Computed values

At the optB88-vdW level, tetragonal ScInN$_{2}$ (P4/mmm, No. 123) shows a volume per atom of 12 Å³ per atom. At the rev-vdW-DF2 level, TaWSe4 (P-3m1) (-0.5% biaxial strain in the (0001) plane) shows a volume per atom of 21 Å³ per atom.